Calculated properties

According to PET-OMat-S (machine-learned potential), hcp Gd (space group No. 194) (remark: without LO-TO splitting) has a maximum zone-center phonon frequency (no LO-TO splitting) of 85 cm-1. According to DFT-r2SCAN, trigonal WSiC$_2$ (space group No. 156) (biaxial ε$_∥$ = +2.25%, (0001) plane) has a calculated electronic band gap of 0.00 eV. At the WC level, MgZnO2 (space group R-3m) (+2% biaxial strain in the (0001) plane) (remark: doubtful) shows a hole effective mass m$_h$* harmonically averaged over directions of 1.573 m_0. According to vdW-DF, orthorhombic GaAl$_2$P$_2$As (space group No. 44) has a calculated min. direct gap of 1.609 eV. At the GFN1-xTB (tight binding) level, Cu5FBr4 (space group I4/mmm) (at 6 GPa) shows a mean atomic volume of 18.1 Å3/atom. At the PET-OMat-S (machine-learned potential) level, tetragonal Hf$_8$N$_5$ (space group No. 115) (+3.6% uniaxial deformation along [001]) shows a mean atomic volume of 14.6 Å3/atom. At the vdW-DF-cx level, ZrTiGe2 (space group R-3m) shows a N(E) within ~0.2 eV of E$_F$ of 0.257 states/eV per atom and an energy relative to the P$\bar{6}$m2 phase of -9.92 meV atom⁻¹. According to DFT-r2SCAN, cubic SiGe$_7$ (space group No. 215) (biaxial ε$_∥$ = +1%, (110) plane) has a lowest zone-center optical phonon frequency (negative if imaginary) of 84.79 cm-1. At the DFT-PBEsol level, willemite-II Si3N4 (space group I-43d) shows a lowest zone-center optical phonon frequency (negative if imaginary) of 272.6 cm-1. According to DFT-PBE, rhombohedral MgCdTe$_2$ (space group No. 160) has a hole effective mass m$_h$* harmonically averaged over directions of 0.268 m_0. According to DFT-PBEsol, trigonal TaSiGe$_2$ (space group No. 156) has a formation energy of 0.63 eV/atom. According to PET-OMat-S (machine-learned potential), ScInN2 (space group Cmmm) has a lowest zone-center optical phonon frequency (negative if imaginary) of 108.4 cm-1.